{"compound": "monoclinic Mg2SnSiN4", "space_group": "P2_1, no. 4", "system": "V_Mg[0] (site 2 of 2), cell size N_atoms = 32", "method": "ωB97X", "remark": "doubtful", "theoretical largest energy gap near the Fermi level [eV]": 6.198}
{"compound": "tetragonal V3Cr", "space_group": "P4/mmm, no. 123", "method": "PET-OMat-S (machine-learned potential)", "ΔEf [eV/atom]": -0.04}
{"compound": "monoclinic Cd2Zn4S2Te3Se", "space_group": "C2, no. 5", "method": "r2SCAN meta-GGA", "cell volume per atom [Å^3/atom]": 23.8}
{"compound": "monoclinic Ag4Fe2Sn2Se7S", "space_group": "Pm, no. 6", "method": "r2SCAN meta-GGA", "remark": "not the ground state", "largest on-site spin moment [μ_B]": 3.355}
{"compound": "tetragonal TiNbAu8", "space_group": "P4/m, no. 83", "method": "DFT (PBEsol)", "excess enthalpy over a mechanical mixture of I4/m TiAu4 and I4/m NbAu4 [meV/atom]": 1.380, "Poisson's ratio (Hill)": 0.404, "longitudinal wave speed cL in a polycrystal [km/s]": 3.696, "polycrystalline shear wave velocity [km/s]": 1.484, "θD from elastic constants [K]": 195.6}
{"compound": "rhombohedral thallium tin trichloride", "space_group": "R-3, no. 148", "system": "Tl_Sn[0], cell size N_atoms = 30", "method": "r2SCAN+rVV10", "average outward relaxation of the first-neighbor shell around the defect [Å]": 0.884, "displacement d_max of the most displaced host atom [Å]": 1.070}
{"compound": "rhombohedral Au2Sn3", "space_group": "R-3c, no. 167", "system": "(10-11) surface, 11.7 Å thin film", "method": "DFT-LDA", "remark": "doubtful: it includes the strain energy of another functional's geometry", "specific surface energy [J/m^2]": 0.62}
{"compound": "WMoS4", "space_group": "P-6m2", "system": "Bi substituting for S (next to 3 Mo), 1 in 16", "method": "AK13", "total magnetic moment per cell [μ_B]": 1, "largest on-site spin moment [μ_B]": 0.240}